Computed values

Formula & Case & Method & Born effective charge Z* of Sr (average) [e] & Born effective charge Z* of Zr (average) [e] & Born effective charge Z* of O (average) [e] \\
\hline
monoclinic ZrO2 (P21/c) with Sr on 3.12% of its metal sites, 1.56% of its O sites vacant as charge compensation and an extra 1.56% vacant without it & stress-free, Zr31SrO62 SQS supercell, one configuration & r2SCAN+rVV10 & 2.38 & 5.23 & -2.66 \\